Computed values

HSE12s+SOC gives BaAgSi (P6$_{3}$/mmc, #194) a mean atomic volume of 28 Å^3/atom.

WC predicts that BaWO3 (Pm-3m) has a mean atomic volume of 13 Å^3/atom.

PBEsol gives Ba$_{2}$PbSnO$_{6}$ (C2/m, #12) a mean atomic volume of 15 Å^3/atom.

LDA gives MgCN$_{2}$ (magnesium cyanamide) (R$\bar{3}$m, #166) a mean atomic volume of 11 Å^3/atom.